formula  space group  theory  wavenumber ν̃ of the most intense IR line [1/cm]  I_IR of the strongest band [km/mol]  total infrared intensity [km/mol]  highest longitudinal-optic (LO) polar mode frequency [1/cm]
cubic SiAs4Se8  F-43m, No. 216  r2SCAN+rVV10 and r2SCAN  175  1999  5585  389
orthorhombic barium orthogermanate  Pnma, No. 62  r2SCAN  657  542  3819  757
SrMn(CO3)2  R-3  r2SCAN+U and HSE06  1410  6147  7638  1561
TiGeO4  Cmmm  r2SCAN  293  2163  8971  813
BiVO3  P21/c  r2SCAN+U and HSE06  385  745  6072  652
rhombohedral MoZnF6  R-3, No. 148  r2SCAN+U and HSE06  518  1315  2771  671
Ba4IrO6  R-3c  r2SCAN and HSE06  402  2576  7535  534
Ca3TeO6  P21/c  r2SCAN  413  866  6750  747